Simulation summary

[PBE] Ni2La2I (#187), -2.25% biaxial strain in the (11-20) plane: computed band gap = 0.00 eV
[LDA] CuCdCa2S4 (#123) (remark: without LO-TO splitting): highest zone-center phonon = 347 cm⁻¹